r2SCAN meta-GGA run on α-Ti(101̄0) slab finished: vacuum work function = 3.87 eV [experiment: Ti (P63/mmc): work function 4.2 eV (photoelectric emission)]
r2SCAN meta-GGA run on tetragonal Mn₆AlGe(001) slab (space group P4/mmm, #123) finished: surface energy = 1.55 J/m^2
r²SCAN+rVV10 run on La8Ge3Te4S (space group R-3m) finished: magnetic moment per atom = 0.00 μB per atom
DFT-LDA run on rhombohedral AlSbO₃ (space group R3m, #160) finished: density ρ = 6.00 g cm⁻³, energy relative to the most stable decomposition products = 82 meV/atom
r²SCAN+rVV10 run on trigonal Bi₃Te₂Se (space group P3̄m1, #164) finished: incompressibility = 32 GPa
r2SCAN meta-GGA run on monoclinic CoSi₃P₃(102) slab (space group P2₁, #4), spin polarization neglected finished: surface energy = 1.29 J/m^2
r²SCANh run on natisite-type Li₂VSiO₅ finished: ΔEf = -2.78 eV atom⁻¹
r2SCAN meta-GGA run on BiAs (space group R3m) finished: incompressibility = 40 GPa
HSE06+D3 run on wurtzite GaAs (space group P6₃mc, #186) finished: calculated lowest direct bandgap = 1.52 eV, bandgap calculated with spin–orbit coupling (SOC) = 1.39 eV, density ρ = 5.44 g cm⁻³, energy relative to the most stable decomposition products = 13 meV/atom [experiment: GaAs (F-43m): band gap 1.42 eV (300 K, bulk), density 5.32 g/cm³ (semi-insulating); GaAs (phase not stated): band gap 1.43 eV (near room temperature)]
r2SCAN meta-GGA run on Ti3MnB4 (space group Pmmm) (remark: the magnetic order is undecided) finished: maximum local magnetic moment = 0.94 Bohr magnetons, Js = 0.00 T, modulus of the electron spin polarization P(EF) = 0.00 %, magnetic energy difference ΔE = E_other − EFM (lowest-energy other order) = -4 meV per magnetic atom
r2SCAN meta-GGA run on MgHfO3 (space group R3c) finished: ΔE for the lowest-energy site swap of two unlike atoms = 0.96 eV
r2SCAN meta-GGA run on hexagonal YMg₂Cu₉ (space group P6₃/mmc, #194) finished: magnetic moment per atom = 0.00 μB per atom
r2SCAN meta-GGA run on monoclinic ScMgNi₂Ge₂ (space group P2₁/m, #11), spin polarization neglected finished: ΔEf = -0.61 eV atom⁻¹
r²SCAN+rVV10 run on orthorhombic Rb₂WSe₄ (space group Pnma, #62) finished: shear modulus of elasticity = 10 GPa, Young's modulus = 25 GPa
r2SCAN meta-GGA run on tetragonal La₂SbO (space group P4/nmm, #129) finished: weighted surface energy of the Wulff shape = 0.72 J/m^2, fraction of the Wulff shape covered by the predominant {hkl} family = 37 %, flatness of the equilibrium crystal shape = 1.31, elongation of the crystal's equilibrium form = 1, Wadell sphericity of the Wulff polyhedron = 0.89, energy of formation of a 5 nm nanocrystal = -2.178 eV atom⁻¹
r²SCAN+rVV10 run on tetragonal Rh₂AgZn₃ (space group P4/mmm, #123) finished: density ρ = 10.22 g cm⁻³, energy relative to the most stable decomposition products = 19 meV/atom, atomisation energy per atom = 3.66 eV atom⁻¹, electronic density of states at the Fermi level N(EF) = 0.23 per eV per atom
r2SCAN meta-GGA run on tetragonal Mg₂₄Zn₄Ni₃SnO₃₂(001) slab (space group I4/mmm, #139) finished: surface energy = 2.11 J/m^2
r2SCAN meta-GGA run on hexagonal Pd₇B₃ (space group P6₃mc, #186), Seᵢ defect (remark: with one B atom pushed out of its site, with the framework broken) finished: binding energy of a single interstitial Se atom = -1.83 eV
r2SCAN meta-GGA run on triclinic PdCuGe₂₄Si₃₂P₆ (space group P1, #1) (remark: the magnetic order is undecided) finished: magnetic moment per atom = 0.01 μB per atom
r2SCAN meta-GGA run on Ga8As7P (space group F-43m), (311) surface finished: surface energy = 0.91 J/m^2
r²SCAN+rVV10 run on triclinic ZnGa₃ON₃ (space group P1, #1) finished: shear modulus of elasticity = 91 GPa, Young's modulus = 234 GPa
r²SCAN+rVV10 run on tetragonal K₃BiCl₆ (space group P4₂/m, #84) finished: mean atomic volume = 28.9 Å3/atom
r2SCAN meta-GGA run on trigonal Nb₁₀Si₆N (space group P3̄1m, #162) finished: density ρ = 7.14 g cm⁻³, atomisation energy per atom = 6.51 eV atom⁻¹, electronic density of states at the Fermi level N(EF) = 0.569 per eV per atom
r2SCAN meta-GGA run on hexagonal BaPd₃Al₂ (space group P6/mmm, #191) finished: shear modulus of elasticity = 42 GPa, Young's modulus = 111 GPa